formula, symmetry, system, method, remark, result, observed
cubic SiSn, "F4̄3m, no. 216", under biaxial strain of +1.5% in the (111) plane, rMS-RPBEl, -, "hole mass (harmonic mean over directions) 0.090 m_e; energy relative to the unstrained cell 5.292 meV/atom; mean in-plane stress, positive in tension 2.041 GPa", -
tetragonal Zr₃HfS₈, "P4̄m2, no. 115", -, r²SCAN, -, theoretical band gap 1.19 eV, -
tetragonal Al₂Ga₂InP₅, "I4̄m2, no. 119", under biaxial strain of -4.5% in the (001) plane, HSE06, -, theoretical band gap 1.73 eV, -
rhombohedral Sr₄Se₃, "R3̄m, no. 166", -, optPBE-vdW, -, volume 35.2 Å³ per atom, -
monoclinic ZnSr₂BaTe₄, "P2/m, no. 10", -, PBEsol, -, lowest optical phonon at the zone centre (negative if imaginary) -61.38 cm⁻¹, -
cubic VKN₂, "Fd3̄m, no. 227", -, SG4, doubtful, hole mass (harmonic mean over directions) 0.263 m_e, -
cubic Pd₂La₂O₇, "Fd3̄m, no. 227", -, WC, -, hole mass (harmonic mean over directions) 1.673 m_e, -
AgNi2AlTe4, I-42m, on the lattice of AgZn2AlTe4, MACE-MPA-0 (machine-learned potential), -, bulk modulus 30 GPa, -
rhombohedral Bi₂S₂Se, "R3m, no. 160", -, GW (G₀W₀@r2SCAN), -, theoretical band gap 0.89 eV, -
trigonal AlInPAs, "P3m1, no. 156", -, GW (G₀W₀@PBE), -, theoretical band gap 1.90 eV, -
tetragonal AlGaInN₃, "I4mm, no. 107", -, r2SCAN-L, -, volume 11.0 Å³ per atom, -
trigonal Sn₄VS₁₀, "P3̄m1, no. 164", -, r2SCAN+D3(BJ), -, net magnetic moment 0.07 μB per atom, -
Ga4N3P, R3m, -, r2SCAN+rVV10, -, volume 13.3 Å³ per atom, -
NaAc2FeO6, Fm-3m, -, optB88-vdW, not the ground state, mean electron effective mass 1.13 electron masses, -
trigonal Al₂PSb, "P3m1, no. 156", -, PBEsol, -, shear modulus (Hill average) 33.90 GPa; Young's modulus (Hill average) 86.81 GPa; elastic constant C11 115.3 GPa; elastic constant C12 44.05 GPa; elastic constant C13 34.25 GPa, -
hexagonal MoTiS₄, "P6̄m2, no. 187", under biaxial strain of -1% in the (0001) plane, rev-vdW-DF2, -, "density of states within about 0.2 eV of the Fermi level 0.245 states/eV per atom; energy relative to the unstrained cell 3.018 meV/atom; mean in-plane stress, positive in tension -2.452 GPa", -
AlB2-type PuB₂, "P6/mmm, no. 191", "ε_[0001] = +2%, uniaxial", PBEsol, not the ground state, lattice constant a 3.096 Å; lattice constant c 4.020 Å; density 13.22 g/cm³; mean distance to the nearest neighbour 2.088 Å; shortest distance from Pu to its first shell of neighbours 2.690 Å; longest distance from Pu to its first shell of neighbours 2.690 Å, "unstrained PuB2 (P6/mmm): density = 12.674 g/cm³ (X-ray density); unstrained PuB2 (hexagonal, P6/mmm): a = 3.19 Å"
RbIBr2, R-3m, -1.2% uniaxial strain along [0001], LDA, -, theoretical smallest direct gap 2.175 eV, -
trigonal PbSr₅Se₆, "P3̄1m, no. 162", -, PBEsol, -, volume 30.1 Å³ per atom, -
hexagonal Ni₃Ru₃Mo₂, "P6̄m2, no. 187", -, PBEsol, -, density of states within about 0.2 eV of the Fermi level 0.794 states/eV per atom, -
tetragonal SnNiIr₂, "P4/mmm, no. 123", -, MACE-MPA-0 (machine-learned potential), without LO-TO splitting, highest zone-center phonon frequency 193 cm⁻¹, -
monoclinic PtTaTe₄, "P2/m, no. 10", -, LDA, -, density of states within about 0.2 eV of the Fermi level 0.598 states/eV per atom, -
orthorhombic Rh₂MnLu, "Pmmm, no. 47", at the lattice parameters of TiMnRh₂, PBEsol, -, net magnetic moment 0.00 μB per atom, -
monoclinic NbOBr₂, "C2, no. 5", -, rev-vdW-DF2, -, mean electron effective mass 0.93 electron masses, -
triclinic C₁₄H₁₄Cl₂HgN₂O, "P1̄, no. 2", -, r2SCAN+D4, doubtful, mean electron effective mass 3.25 electron masses, -
tetragonal RhRuTi₄, "P4/mmm, no. 123", -, WC, -, formation energy -0.60 eV per atom, -
tetragonal Be₄CsSb₃, "P4/mmm, no. 123", -, SevenNet-0 (machine-learned potential), -, volume 23.5 Å³ per atom, -
monoclinic InIrCa₂O₆, "C2/m, no. 12", -, HSE06, -, largest spin moment on one atom 1.265 μB, -
CSe2, P42/mnm, at 2 GPa, HLE17, doubtful, hole mass (harmonic mean over directions) 0.823 m_e, -
rhombohedral MoSbF₆, "R3̄, no. 148", -, MVS, -, net magnetic moment 0.38 μB per atom, -
monoclinic CuGeF₄, "C2/c, no. 15", -, HSE06, doubtful: it includes the strain energy of another functional's geometry, formation energy -1.86 eV per atom, -
tetragonal Zn₄KAs₃, "P4/mmm, no. 123", -, PBEsol+D3, -, formation energy -0.25 eV per atom, -